Simulation summary

Task: estimate the HSE06 on r²SCAN geometries result for an O atom (bonded to 3 In; 3.00 Å from the defect) at interstitial H (charge +1; as a hydroxyl; nearest metals Zn at 2.4 Å, Zn at 2.5 Å, In at 2.6 Å, Ga at 2.9 Å and In at 3.0 Å) in amorphous InGaZnO4 generated with a cooling rate of 3 K/ps (remark: such values missed their lab check; a learned potential made the glass; includes a lasting rearrangement of the glass; the sign means little, as η is near 1).
Answer: C_Q(¹⁷O) 3.53 MHz

Q: What does DFT (r2SCAN) give for an O atom (bonded to 3 Ga; 3.81 Å from the defect) at an O vacancy (charge 0; the missing O was bonded to 3 Ga; nearest metals Ga at 1.5 Å, Ga at 1.6 Å, Ga at 2.5 Å, Ga at 3.3 Å and Ga at 3.3 Å) in amorphous Ga2O3 (remark: such values missed their lab check; a learned potential made the glass)?
A: The C_Q(¹⁷O) is 6.13 MHz and the EFG tensor asymmetry is 0.24.